First-principles data

Ti3O5 (trititanium pentoxide) in Cc, monoclinic by r2SCAN+U with independent particles and r2SCAN+U's gap => spread of the onset of absorption between polarisations 0.09 eV, electronic permittivity by independent particles 7.34, absorption coefficient at 589 nm 8.51 per μm, limiting solar efficiency of a film 30 nm thick 12.7 %
LiMg2Be8AlN8 in C2/m, monoclinic, gap: HSE06, wavelength: 589, thickness: 500 by r2SCAN with independent particles and HSE06's gap => spread of the onset of absorption between polarisations 0.09 eV, absorption coefficient at 589 nm 0.00 per μm, limiting solar efficiency of a film 500 nm thick 0.0 %, electronic permittivity by independent particles 4.21, Abbe number 52.9
NdAsSe in Imm2, orthorhombic, gap: HSE06, wavelength: 589, thickness: 500 by r2SCAN+rVV10 with independent particles and HSE06's gap => spread of the onset of absorption between polarisations 0.46 eV, absorption coefficient at 589 nm 30.40 per μm, limiting solar efficiency of a film 500 nm thick 10.3 %, electronic permittivity by independent particles 23.77
Sr3Cu2O6 in Cmmm, orthorhombic by r2SCAN with independent particles and HSE06's gap => spread of the onset of absorption between polarisations 0.52 eV, electronic permittivity by independent particles 5.13, limiting solar efficiency of a film 500 nm thick 15.4 %, absorption coefficient at 589 nm 0.00 per μm
ScNbO4 (scandium niobate) in I-4m2, tetragonal, gap: HSE06, wavelength: 193, thickness: 500 by r2SCAN with independent particles and HSE06's gap => spread of the onset of absorption between polarisations 1.07 eV, absorption coefficient at 193 nm 75.18 per μm, limiting solar efficiency of a film 500 nm thick 0.2 %, electronic permittivity by independent particles 4.45, Abbe number 23.3
K2Te2 (potassium ditelluride) in Pbam, orthorhombic by r2SCAN+rVV10 with independent particles and HSE06's gap => spread of the onset of absorption between polarisations 1.33 eV, electronic permittivity by independent particles 6.79, limiting solar efficiency of a film 500 nm thick 14.9 %, absorption coefficient at 589 nm 12.14 per μm
Lu2CdS4 in Fd-3m, cubic, gap: HSE06, wavelength: 400, thickness: 500 by r2SCAN+rVV10 with independent particles and HSE06's gap => spread of the onset of absorption between polarisations 0.00 eV, absorption coefficient at 400 nm 0.90 per μm, limiting solar efficiency of a film 500 nm thick 11.8 %, electronic permittivity by independent particles 5.61
Nb2V4O9 in P-3c1, trigonal, gap: HSE06, wavelength: 589, thickness: 30 by r2SCAN+U with independent particles and HSE06's gap => spread of the onset of absorption between polarisations 0.07 eV, absorption coefficient at 589 nm 27.80 per μm, limiting solar efficiency of a film 30 nm thick 19.3 %, electronic permittivity by independent particles 7.83
AgGaTe2 (silver gallium telluride) in I-42d, tetragonal by r2SCAN+rVV10 with independent particles and HSE06's gap => spread of the onset of absorption between polarisations 0.18 eV, electronic permittivity by independent particles 9.22, limiting solar efficiency of a film 500 nm thick 29.1 %, absorption coefficient at 589 nm 7.60 per μm [lab value: electronic permittivity 11 (along c, 300 K)]
ZnAl2Se3 in P3m1, trigonal by r2SCAN with independent particles and HSE06's gap => spread of the onset of absorption between polarisations 0.39 eV, electronic permittivity by independent particles 6.68, limiting solar efficiency of a film 500 nm thick 10.8 %, absorption coefficient at 589 nm 0.00 per μm
Lu2Sn4O7 in P21, monoclinic by r2SCAN with independent particles and HSE06's gap => spread of the onset of absorption between polarisations 0.18 eV, electronic permittivity by independent particles 5.44, limiting solar efficiency of a film 500 nm thick 8.8 %, absorption coefficient at 589 nm 0.00 per μm
orthorhombic indium monosulfide by r2SCAN+rVV10 with independent particles and HSE06's gap => spread of the onset of absorption between polarisations 0.33 eV, electronic permittivity by independent particles 8.14, limiting solar efficiency of a film 500 nm thick 9.7 %, absorption coefficient at 589 nm 0.00 per μm